With r2SCAN+rVV10, we obtain for a freestanding Hf$_{0.5}$Zr$_{0.5}$O$_2$ membrane with (001) faces and 6 cation layers, derived from the tetragonal P42/nmc polymorph (indexed on a 3.6 × 3.6 × 5.2 Å cell, Hf and Zr in alternate planes, with 1 × (O added as a peroxide) on each face per 26 Å² cell) (remark: not checked against measurements) a surface stress f along the 5.06 Å cell axis (f > 0 for tension) of 2.28 N/m, a transverse surface stress (90° to the 5.06 Å cell axis, tensile > 0) of 2.39 N/m and a shear surface stress along the 5.06 Å cell edge (absolute value) of 5.81 N/m.